Simulation summary

[rVV10] SnCd3Se2Te2 (Pm): Cd-site bond length averaged over the 3 nearest neighbours = 2.983 Å